According to the study of adsorption in HSE06 (starting from r2SCAN+rVV10's structures), the (001) surface of CuGa5Se8 (space group P-42m) has a ΔE<sub>ads</sub>(CO) at the HSE06 level of -0.55 eV. At the the study of adsorption in HSE06 (starting from r2SCAN's structures) level, the delafossite CuSmO<sub>2</sub>(01-12) surface shows a ΔE<sub>ads</sub>(CO) at the HSE06 level of -0.21 eV. At the the study of adsorption in HSE06 (starting from r2SCAN+rVV10's structures) level, the LuErCl<sub>6</sub>(01-12) surface (space group R-3) shows a ΔE<sub>ads</sub>(CO) at the HSE06 level of -0.47 eV. At the the study of adsorption in HSE06 (starting from r2SCAN+rVV10's structures) level, the (110) surface of Cd2As3Cl (space group C2/c) shows a ΔE<sub>ads</sub>(CO) at the HSE06 level of -0.24 eV. According to the study of adsorption in HSE06 (starting from r2SCAN+rVV10's structures), the ThOSe(0 0 1) surface (space group P4/nmm) has a ΔE<sub>ads</sub>(CO) at the HSE06 level of -0.43 eV.